Calculated properties

Compound; Symmetry; System; expt.; Method; Remark; Result
NbZrSb; Pnma; -; -; r2SCAN; -; "ρ_calc 8.08 g cm⁻³; decomposition energy ΔEd (compound minus competing phases) 7 meV atom⁻¹; cohesive energy (E_coh) 5.51 eV atom⁻¹; N(EF) 0.45 per eV per atom"
Heusler AlPd2Sc; -; -; -; r2SCAN; -; heat of formation -0.96 eV atom⁻¹
ordered In0.25Al0.75P; P-43m; -; -; HSE06; -; theoretical minimum direct band gap 2.41 eV
Sc2Pt2O7; Fd-3m; -; -; HSE06; -; "theoretical minimum direct band gap 4.06 eV; theoretical Eg^SOC 3.49 eV"
monoclinic ScSr2SbO6; -; -; ScSr2SbO6 (tetragonal): density = 5.49 g/cm³; HSE06; -; "theoretical minimum direct band gap 5.80 eV; ρ_calc 5.61 g cm⁻³; decomposition energy ΔEd (compound minus competing phases) -83 meV atom⁻¹"
Al2MoTi3; P-3m1; (02-21) slab; -; r2SCAN; -; surface formation energy 2.55 J m-2
RuBi24Te23Se24; Cm; -; -; r2SCAN+rVV10; the magnetic order is undecided; magnetic moment 0.01 μB/atom
NaLuTi2O6; Pmc21; -; -; r2SCAN; -; "shear modulus G 89 GPa; Young's modulus E 226 GPa"
FeTi3; Immm; -; -; r2SCAN; -; heat of formation -0.08 eV atom⁻¹
Nb3Be2B2; Immm; -; -; PBEsol; -; magnetic moment 0.00 μB/atom
MgLi3; Pmm2; -; -; r2SCAN+rVV10; -; heat of formation -0.02 eV atom⁻¹
Th5Ge4Se; Immm; (105) surface; -; r2SCAN+rVV10; -; surface formation energy 1.09 J m-2